Calculated properties

Compound & Symmetry & System & Functional & Result \\
\hline
AgAu₂In₂Pd & R3m & - & r2SCAN+rVV10 & density of states within about 0.2 eV of the Fermi level 0.370 states/eV per atom \\
CGa₂Y₄ & I4/mmm & on the lattice of Y4CSn2 & HSE06 & density of states within about 0.2 eV of the Fermi level 0.597 states/eV per atom \\
Sb₅Te₂ & I4/mmm & - & rev-vdW-DF2 & density of states within about 0.2 eV of the Fermi level 0.550 states/eV per atom \\
CoMo₂Ni & P4/mmm & on the lattice of Mo2RhCo & PBEsol & density of states within about 0.2 eV of the Fermi level 0.892 states/eV per atom; spin polarisation near the Fermi level 15.63 %; shear modulus (Hill average) 97.75 GPa; Young's modulus (Hill average) 252.1 GPa; elastic constant C11 274.9 GPa; elastic constant C12 198.0 GPa \\
LiNbPt2 & P4/mmm & - & HSE06 & density of states within about 0.2 eV of the Fermi level 0.408 states/eV per atom \\
Co₃Ni₂PdPt₂ & Pmmm & +2.4% uniaxial strain along [001] & rSCAN & density of states within about 0.2 eV of the Fermi level 0.817 states/eV per atom; spin polarisation near the Fermi level -63.87 %; largest spin moment on one atom 2.142 μB \\
L12 Pt3Sn & Pm-3m & +3.6% shear strain between [110] and [001] & r2SCAN & density of states within about 0.2 eV of the Fermi level 0.291 states/eV per atom; mean Fermi velocity 3.131 10⁵ m/s; energy relative to the unstrained cell 4.760 meV/atom; shear stress 2.676 GPa \\
FePdS2 & P-6m2 & at 8 GPa & HSE06 & density of states within about 0.2 eV of the Fermi level 0.294 states/eV per atom \\
Cd₃Ni₂Zr & P6/mmm & - & PBEsol & density of states within about 0.2 eV of the Fermi level 0.806 states/eV per atom \\
BiInS₂ & R3̄m & - & r2SCAN+rVV10 & density of states within about 0.2 eV of the Fermi level 0.132 states/eV per atom \\
CuSnU & P6₃/mmc & +3% biaxial strain in the (0001) plane, other dimensions held & HSE06 & density of states within about 0.2 eV of the Fermi level 0.513 states/eV per atom; spin polarisation near the Fermi level 5.83 %; largest spin moment on one atom 2.425 μB \\
Mo3Sb & Pm-3n & +3% biaxial strain in the (001) plane & PBEsol & density of states within about 0.2 eV of the Fermi level 0.738 states/eV per atom; energy relative to the unstrained cell 37.42 meV/atom; mean in-plane stress, positive in tension 11.71 GPa \\
Co₄NbW & F4̄3m & - & revTPSS & density of states within about 0.2 eV of the Fermi level 1.434 states/eV per atom; spin polarisation near the Fermi level -21.26 %; largest spin moment on one atom 1.196 μB \\
A15 Nb3Sn & Pm-3n & +2.4% uniaxial strain along [001] & HSE06 & density of states within about 0.2 eV of the Fermi level 0.764 states/eV per atom; energy relative to the unstrained cell -5.369 meV/atom; uniaxial stress, positive in tension 2.118 GPa \\
GeNiSiZr₂ & C2/m & -2.4% biaxial strain in the (001) plane & r2SCAN & density of states within about 0.2 eV of the Fermi level 0.514 states/eV per atom; energy relative to the unstrained cell 17.89 meV/atom; mean in-plane stress, positive in tension -7.808 GPa \\
AuNiO₂ & C2/c & on the lattice of AgNiO2 & r2SCAN & density of states within about 0.2 eV of the Fermi level 0.405 states/eV per atom; spin polarisation near the Fermi level 74.26 %; largest spin moment on one atom 1.164 μB \\